Simulation summary

2H-WS2 (P63/mmc) with Cl on 6.25% of the S sites (2.3×10²¹ cm⁻³), bulk layered crystal, periodic array of neutral dopants, at the undoped r2SCAN+rVV10 lattice, a competing form, site symmetry m | r²SCAN+rVV10 (remark: not checked against measurements) | ΔE relative to the most stable form with 3m site symmetry: 0.01 eV | average distance from Cl to its nearest neighbors: 2.597 Å | shortest Cl nearest-neighbor distance: 2.485 Å | largest distance from Cl to a nearest neighbor: 2.820 Å | shift of Cl away from its nominal lattice site: 0.29 Å | magnetic moment per impurity atom: 0.99 μ_B